DFT results

Compound; Space group; Method; Remark; Result
GdGaSn2 (111) surface; P4/mmm; r²SCAN; -; surface energy σ 0.57 J/m2
BiScO4; Cmmm; a learned potential, quasi-harmonic to first order, on a structure that the potential relaxed and DFT didn't; -; αc (300 K, MLIP) 6.0 ppm/K
ScAuSi (0001) surface; P-6m2; r²SCAN; -; surface energy σ 1.40 J/m2
Sm2FeGe4; Amm2; PBEsol+DMFT at 600 K with a fixed double counting; 4f levels left out; DMFT magnetic-ion character of the band-edge states (lesser of the two edge values, 0 if there is no gap or a broad band defines it) 0.00 %